At the LAK ΔSCF on r2SCAN geometries level, a Ga atom (neighbours O at 1.78, 1.88, 1.89 and 1.92 Å; nearest metal Ga at 2.97 Å; 2.87 Å from the defect) at interstitial H (charge +1; as a hydroxyl; nearest metals Ga at 2.3 Å, Ga at 2.6 Å, In at 2.7 Å, Ga at 2.9 Å and Ga at 3.1 Å) in reduced-density amorphous InGaZnO₄ (ρ = 4.75 g cm⁻³) (remark: not checked against measurements; a learned potential made the glass; includes a lasting rearrangement of the glass; without the cell's charged background, about 0.2 eV higher per unit of positive charge) shows a Ga 2p chemical shift in binding energy, referenced to the average of all Ga sites in the defect-free film of 0.24 eV.